First-principles data

VWBC (Pm) by rMS-RPBEl => D(E) averaged from about 0.4 eV below to about 0.4 eV above E_F 0.474 states/eV per atom
Cs2TlSb (Imm2) by WC => volume 43 Å3/atom